Simulation summary

| Crystal | Space group | Case | Method | Remark | Energy per unit area to pull the two halves far apart without relaxation [J m⁻²] |
|---|---|---|---|---|---|
| BN | F-43m | cleavage on the (100) plane, cut between atomic planes 0.90 Å apart, with B outermost on one side and N on the other | r2SCAN | may depend on the slab's thickness | 18.910 |